Simulation summary

1. monoclinic iodine pentoxide in #14, at 300 K: r2SCAN+rVV10 lattice thermal conductivity within one 100 nm grain (a) 1.5 W/(m K), lattice thermal conductivity within one 100 nm grain (b) 1.5 W/(m K), lattice thermal conductivity within one 100 nm grain (c) 0.92 W/(m K)